dissociation of adsorbed Al(CH3CH(CH2)CH3)(CH2CHCH2) into adsorbed Al(CH2CHCH2) and adsorbed CH3CH(CH2)CH3 on Al/Ir-terminated IrAl(110)
functional: harmonic transition-state theory on RPBE//rev-vdW-DF2
log10 of the forward rate constant in s⁻¹ (200 °C): 0.5
log10 of the forward rate constant in s⁻¹ (300 °C): 2.6
log10 of the forward rate constant in s⁻¹ (400 °C): 4.0
log10 of the backward rate constant in s⁻¹ (300 °C, per site at unit coverages): 7.3

the reaction BH* → B* + H* on Rh(111)
functional: harmonic transition-state theory on r²SCAN+rVV10//rev-vdW-DF2
remark: the same calculation in rev-vdW-DF2 missed its lab check on barriers; the slab's lower magnetic state isn't used
log10 of the forward rate constant in s⁻¹ (200 °C): 9.4
log10 of the forward rate constant in s⁻¹ (300 °C): 10.0
log10 of the forward rate constant in s⁻¹ (400 °C): 10.5
log10 of the backward rate constant in s⁻¹ (300 °C, per site at unit coverages): 10.2

decomposition of chemisorbed or physisorbed CHCHCHC to surface-bound CCHCHC and H on N/Ti-terminated TiN(100)
functional: harmonic transition-state theory on RPBE//rev-vdW-DF2
log10 of the forward rate constant in s⁻¹ (200 °C): -5.8
log10 of the forward rate constant in s⁻¹ (300 °C): -2.7
log10 of the forward rate constant in s⁻¹ (400 °C): -0.4
log10 of the backward rate constant in s⁻¹ (300 °C, per site at unit coverages): 8.6

decomposition of chemisorbed or physisorbed CH3N(C)CH3 to surface-bound CH3N(C)CH2 and H on Al/Co-terminated CoAl(110)
functional: harmonic transition-state theory on r²SCAN+rVV10//rev-vdW-DF2
remark: the same calculation in rev-vdW-DF2 missed its lab check on barriers; the slab's lower magnetic state isn't used
log10 of the forward rate constant in s⁻¹ (200 °C): -0.1
log10 of the forward rate constant in s⁻¹ (300 °C): 2.2
log10 of the forward rate constant in s⁻¹ (400 °C): 3.8
log10 of the backward rate constant in s⁻¹ (300 °C, per site at unit coverages): 3.4

the reaction Al(C2H5)(Cp)* → Al(Cp)* + C2H5* on Al/Ni-terminated NiAl(110)
functional: harmonic transition-state theory on RPBE//rev-vdW-DF2
log10 of the forward rate constant in s⁻¹ (200 °C): 8.2
log10 of the forward rate constant in s⁻¹ (300 °C): 8.8
log10 of the forward rate constant in s⁻¹ (400 °C): 9.3
log10 of the backward rate constant in s⁻¹ (300 °C, per site at unit coverages): 6.3

decomposition of chemisorbed or physisorbed CH3NH to surface-bound CH2NH and H on Al/Rh-terminated RhAl(110)
functional: harmonic transition-state theory on optB88-vdW//rev-vdW-DF2
remark: the same calculation in rev-vdW-DF2 missed its lab check on barriers
log10 of the forward rate constant in s⁻¹ (200 °C): 4.5
log10 of the forward rate constant in s⁻¹ (300 °C): 5.9
log10 of the forward rate constant in s⁻¹ (400 °C): 6.9
log10 of the backward rate constant in s⁻¹ (300 °C, per site at unit coverages): 7.2

cleavage of CH3NH* into CH3* and NH* on δ-Ni2Si(100) terminated by Ni (axis convention b < a < c)
functional: harmonic transition-state theory on rev-vdW-DF2
remark: this method missed its lab check on barriers
log10 of the forward rate constant in s⁻¹ (200 °C): -3.6
log10 of the forward rate constant in s⁻¹ (300 °C): -0.6
log10 of the forward rate constant in s⁻¹ (400 °C): 1.5
log10 of the backward rate constant in s⁻¹ (300 °C, per site at unit coverages): 1.3

the reaction SiBr2Cl2* → SiBr2Cl* + Cl* on Si-terminated TaSi2(10-12)
functional: harmonic transition-state theory on r²SCAN+rVV10//rev-vdW-DF2
remark: the same calculation in rev-vdW-DF2 missed its lab check on barriers
log10 of the forward rate constant in s⁻¹ (200 °C): 4.8
log10 of the forward rate constant in s⁻¹ (300 °C): 6.1
log10 of the forward rate constant in s⁻¹ (400 °C): 7.1
log10 of the backward rate constant in s⁻¹ (300 °C, per site at unit coverages): -4.3
log10 of the reaction probability per collision from the gas (300 °C): -7.0

reaction Co(tmeda)Cl2* → Co(CH3N(CH2)CH2CH2N(CH3)CH3)Cl2* + H* on Co/Si-terminated CoSi(100), tmeda: tetramethylethylenediamine
functional: harmonic transition-state theory on r²SCAN+rVV10//rev-vdW-DF2
remark: the same calculation in rev-vdW-DF2 missed its lab check on barriers; the energy of spin polarization is rev-vdW-DF2's; the barrier may be far too high, as the path may not begin at the reactant's lowest pose; the slab's lower magnetic state isn't used
log10 of the forward rate constant in s⁻¹ (200 °C): 1.8
log10 of the forward rate constant in s⁻¹ (300 °C): 3.9
log10 of the forward rate constant in s⁻¹ (400 °C): 5.5

Ti(CH3)Cl3* + SiI3* → Ti(CH3)Cl2* + SiClI3* step on the (111) surface of C54-phase TiSi2 with Si termination
functional: harmonic transition-state theory on RPBE//rev-vdW-DF2
remark: close to its periodic image, so may depend on the cell's size; further bonds break past the saddle
log10 of the forward rate constant in s⁻¹ (200 °C, per site at unit coverages): -1.1
log10 of the forward rate constant in s⁻¹ (300 °C, per site at unit coverages): 1.4
log10 of the forward rate constant in s⁻¹ (400 °C, per site at unit coverages): 3.2

HCN* → CN* + H* on Ir(211)
functional: harmonic transition-state theory on optB88-vdW//rev-vdW-DF2
remark: the same calculation in rev-vdW-DF2 missed its lab check on barriers
log10 of the forward rate constant in s⁻¹ (200 °C): 6.4
log10 of the forward rate constant in s⁻¹ (300 °C): 7.4
log10 of the forward rate constant in s⁻¹ (400 °C): 8.1
log10 of the backward rate constant in s⁻¹ (300 °C, per site at unit coverages): 5.0
log10 of the reaction probability per collision from the gas (300 °C): 0.0

decomposition of chemisorbed or physisorbed CH2NCH to surface-bound CH2NC and H on Ni/Si-terminated NiSi(111)
functional: harmonic transition-state theory on r²SCAN+rVV10//rev-vdW-DF2
remark: the same calculation in rev-vdW-DF2 missed its lab check on barriers
log10 of the forward rate constant in s⁻¹ (200 °C): 3.5
log10 of the forward rate constant in s⁻¹ (300 °C): 5.2
log10 of the forward rate constant in s⁻¹ (400 °C): 6.5
log10 of the backward rate constant in s⁻¹ (300 °C, per site at unit coverages): 4.6

CCHCHCHCH(C)O* → CCHCCHCH(C)O* + H* on Ru(10-15)
functional: harmonic transition-state theory on optB88-vdW//rev-vdW-DF2
remark: the same calculation in rev-vdW-DF2 missed its lab check on barriers
log10 of the forward rate constant in s⁻¹ (200 °C): 0.2
log10 of the forward rate constant in s⁻¹ (300 °C): 2.6
log10 of the forward rate constant in s⁻¹ (400 °C): 4.2
log10 of the backward rate constant in s⁻¹ (300 °C, per site at unit coverages): 5.5

SiHI2(a) → SiI2(a) + H(a) on the Si-terminated (112) face of the tetragonal polymorph of MoSi2
functional: harmonic transition-state theory on RPBE//rev-vdW-DF2
log10 of the forward rate constant in s⁻¹ (200 °C): 7.1
log10 of the forward rate constant in s⁻¹ (300 °C): 8.0
log10 of the forward rate constant in s⁻¹ (400 °C): 8.7

SiH2F* → SiHF* + H* on Mo(110)
functional: harmonic transition-state theory on r²SCAN+rVV10//rev-vdW-DF2
remark: the same calculation in rev-vdW-DF2 missed its lab check on barriers
log10 of the forward rate constant in s⁻¹ (200 °C): 11.3
log10 of the forward rate constant in s⁻¹ (300 °C): 11.5
log10 of the forward rate constant in s⁻¹ (400 °C): 11.7
log10 of the backward rate constant in s⁻¹ (300 °C, per site at unit coverages): 8.2

the reaction AlH(CH3)2Cl* + ScCl2* → AlH(CH3)Cl* + Sc(CH3)Cl2* on Al/Sc-terminated Al3Sc(111)
functional: harmonic transition-state theory on optB88-vdW//rev-vdW-DF2
remark: the same calculation in rev-vdW-DF2 missed its lab check on barriers; the saddle is only one stage's, and another may be higher; the barrier may be too low, as DFT didn't follow the whole path; DFT didn't follow the whole path
log10 of the forward rate constant in s⁻¹ (200 °C, per site at unit coverages): 7.6
log10 of the forward rate constant in s⁻¹ (300 °C, per site at unit coverages): 8.3
log10 of the forward rate constant in s⁻¹ (400 °C, per site at unit coverages): 8.8
log10 of the backward rate constant in s⁻¹ (300 °C, per site at unit coverages): 8.2

dissociation of Ti(CH3CH(CH2)CH3)(CH3)Cl2* into Ti(CH3C(CH2)CH3)(CH3)Cl2* and H* on Al-terminated Al3Ti(110)
functional: harmonic transition-state theory on RPBE//rev-vdW-DF2
remark: further bonds break past the saddle
log10 of the forward rate constant in s⁻¹ (200 °C): 4.3
log10 of the forward rate constant in s⁻¹ (300 °C): 5.9
log10 of the forward rate constant in s⁻¹ (400 °C): 7.0
log10 of the backward rate constant in s⁻¹ (300 °C, per site at unit coverages): 11.5

CHCHCHCHCCHC* → CCHCHCHCCHC* + H* on Ni(111)
functional: harmonic transition-state theory on optB88-vdW//rev-vdW-DF2
remark: the same calculation in rev-vdW-DF2 missed its lab check on barriers
log10 of the forward rate constant in s⁻¹ (200 °C): 8.6
log10 of the forward rate constant in s⁻¹ (300 °C): 9.5
log10 of the forward rate constant in s⁻¹ (400 °C): 10.1
log10 of the backward rate constant in s⁻¹ (300 °C, per site at unit coverages): 8.0

surface reaction SiH4_ads + F_ads → SiH3_ads + HF_ads on Si-terminated Mo3Si(110)
functional: harmonic transition-state theory on optB88-vdW//rev-vdW-DF2
remark: the same calculation in rev-vdW-DF2 missed its lab check on barriers
log10 of the forward rate constant in s⁻¹ (200 °C, per site at unit coverages): -4.3
log10 of the forward rate constant in s⁻¹ (300 °C, per site at unit coverages): -1.3
log10 of the forward rate constant in s⁻¹ (400 °C, per site at unit coverages): 0.9
log10 of the backward rate constant in s⁻¹ (300 °C, per site at unit coverages): 8.6

Zn(C2H5)(ads) → Zn(ads) + C2H5(ads) on W(110)
functional: harmonic transition-state theory on RPBE//rev-vdW-DF2
log10 of the forward rate constant in s⁻¹ (200 °C): 5.2
log10 of the forward rate constant in s⁻¹ (300 °C): 6.3
log10 of the forward rate constant in s⁻¹ (400 °C): 7.1
log10 of the backward rate constant in s⁻¹ (300 °C, per site at unit coverages): 6.1

elementary step SiH3Cl* → SiH3* + Cl* on the Si-terminated (011) surface of IrSi (axes b < a < c)
functional: harmonic transition-state theory on RPBE//rev-vdW-DF2
remark: no saddle, as the path falls straight to the products; further bonds break past the saddle; the reactant is unbound in this method, so this means little
log10 of the forward rate constant in s⁻¹ (200 °C): 11.2
log10 of the forward rate constant in s⁻¹ (300 °C): 11.3
log10 of the forward rate constant in s⁻¹ (400 °C): 11.3

reaction CCCC* → 2 C2* on Si-terminated MnP-type RhSi(011) (axes b < a < c)
functional: harmonic transition-state theory on rev-vdW-DF2
remark: this method missed its lab check on barriers
log10 of the forward rate constant in s⁻¹ (200 °C): -9.4
log10 of the forward rate constant in s⁻¹ (300 °C): -5.6
log10 of the forward rate constant in s⁻¹ (400 °C): -2.9
log10 of the backward rate constant in s⁻¹ (300 °C, per site at unit coverages): 1.7

dissociation of adsorbed SiClF into SiF* and Cl* on Si-terminated Mo5Si3(110)
functional: harmonic transition-state theory on RPBE//rev-vdW-DF2
log10 of the forward rate constant in s⁻¹ (200 °C): 2.2
log10 of the forward rate constant in s⁻¹ (300 °C): 4.0
log10 of the forward rate constant in s⁻¹ (400 °C): 5.3
log10 of the backward rate constant in s⁻¹ (300 °C, per site at unit coverages): 3.4

dissociation of Ta(CH3CH(CH2)CH3)F4* into Ta(CH3C(CH2)CH3)F4* and H* on Al-terminated Al3Ta(110)
functional: harmonic transition-state theory on optB88-vdW//rev-vdW-DF2
remark: the same calculation in rev-vdW-DF2 missed its lab check on barriers; the barrier may be too low, as DFT didn't follow the whole path
log10 of the forward rate constant in s⁻¹ (200 °C): 8.3
log10 of the forward rate constant in s⁻¹ (300 °C): 9.1
log10 of the forward rate constant in s⁻¹ (400 °C): 9.7
log10 of the backward rate constant in s⁻¹ (300 °C, per site at unit coverages): 12.2